First-principles data

hybrid DFT (HSE06) run on 2H-MoSe2 (P63/mmc) finished: n-type Fermi surface complexity factor N_v*K* from HSE06 = 5.8, HSE06 electron effective mass along the lightest direction = 0.50 m_0, HSE06 electron effective mass along the heaviest direction = 0.58 m_0, smallest HSE06-calculated vertical energy difference between the electron band and the next band near the CB edge = 0.62 eV, assured electron Fermi-surface complexity factor N_v*K* at the HSE06 level = 5.8, assured electron DOS mass m_de calculated with the HSE06 hybrid functional = 1.79 m_0
hybrid DFT (HSE06) run on GaAlSi2As2 (P63mc) finished: n-type Fermi surface complexity factor N_v*K* from HSE06 = 15.2, HSE06 electron effective mass along the heaviest direction = 1.00 m_0, assured electron Fermi-surface complexity factor N_v*K* at the HSE06 level = 15.2, assured electron DOS mass m_de calculated with the HSE06 hybrid functional = 2.29 m_0, limited density-of-states mass m_d for electrons with the HSE06 hybrid functional = 2.29 m_0
hybrid DFT (HSE06) run on AlGaSi6As2 (R3m) finished: n-type Fermi surface complexity factor N_v*K* from HSE06 = 11.5, HSE06 electron effective mass along the lightest direction = 0.25 m_0, HSE06 electron effective mass along the heaviest direction = 1.25 m_0, smallest HSE06-calculated vertical energy difference between the electron band and the next band near the CB edge = 0.27 eV, assured electron Fermi-surface complexity factor N_v*K* at the HSE06 level = 11.5, assured electron DOS mass m_de calculated with the HSE06 hybrid functional = 1.74 m_0
hybrid DFT (HSE06) run on Sn2Cd2Sb3As (C2) finished: n-type Fermi surface complexity factor N_v*K* from HSE06 = 0.7, HSE06 electron effective mass along the lightest direction = 0.02 m_0, HSE06 electron effective mass along the heaviest direction = 0.03 m_0, smallest HSE06-calculated vertical energy difference between the electron band and the next band near the CB edge = 1.13 eV, assured electron Fermi-surface complexity factor N_v*K* at the HSE06 level = 0.7, assured electron DOS mass m_de calculated with the HSE06 hybrid functional = 0.02 m_0